DFT results

crystal; system; functional; remark; result
hydroxylated α-cristobalite SiO2(101) with 4.9 single silanols per nm²; "reaction O-Ge(OMe)3* + Sb(SiMe3)3 → O-Ge(OMe)2(Sb(SiMe3)2)* + SiMe3(OMe) (ligand swap with a co-reactant; following O-H* + Ge(OMe)4 → O-Ge(OMe)3* + MeOH; the grafted Ge is bonded to one O of the surface), lateral cell area of 1.63 nm²"; rev-vdW-DF2//r²SCAN+rVV10; not checked against measurements; "activation energy from the adsorbed state 0.72 eV; ETS relative to separated reactants 0.06 eV; barrier for the back reaction of the adsorbed products 1.80 eV; overall kinetic barrier for reaction and desorption (largest cumulative climb between any state and a later one) 0.72 eV"
Ge(100)-(2×1), with one Cl on each dimer atom; etch step (*Ge)2(*GeCl)GeCl + NH3(g) → (*Ge)2(*GeCl)Ge(NH2) + HCl(g) (NH3 replacing Cl), 1.28 nm² cell; rev-vdW-DF2//r²SCAN+rVV10; "r2SCAN+rVV10 missed its lab check on barriers; the saddle may be that of another motion"; ETS − E_intermediate 0.92 eV
amorphous Si3N4 with F and NH surface densities of 4.3 and 4.3 nm⁻², respectively; "etch step (*N)SiF3 + CF4(g) → *N(CF3) + SiF4(g) (CF4 breaking the last Si-N back bond; once the site has reacted with 2 HF), scission of the 1.67 Å bond at the Si with starting bonds Si-F 1.57, 1.58, 1.58 Å and Si-N 1.67 Å, in-plane cell area 1.16 nm²"; r²SCAN+rVV10; "this method missed its lab check on barriers; a structure isn't fully relaxed; its edge-sharing tetrahedra may be unusually reactive; one patch of a glass that a learned potential made; one site of one small amorphous model; the surface is metastable, as it has a lower form"; "activation energy from the adsorbed state 3.52 eV; TS energy relative to isolated reactants 3.16 eV; transition-state energy relative to the adsorbed products 4.11 eV; overall barrier height (greatest energy of any state above any preceding one, desorption steps included) 3.52 eV"